Simulation summary

SmNi₂B₂C (I4/mmm) / r2SCAN / phonon-limited resistivity at 300 K: 21.1 μΩ cm